Computed values

Task: estimate the PBEsol result for the band of the bend of OH bonded to Si (mixed with the rock of CH3 bonded to N; the higher in wavenumber of 2 such; one mode per cell) at the reacting site after the step O-HfCl3* + MeNH2 → O-HfCl2(NHMe)* + HCl (earlier: HfCl4 binds at O-H and loses Cl as HCl) on α-cristobalite SiO2(101) with 4.9 single silanols per nm² (1.6 nm² cell) (remark: not checked against measurements; another conformer than in r2SCAN+rVV10; the product may have lower forms).
Answer: infrared intensity per cell for polarization perpendicular to the surface 9.8 km/mol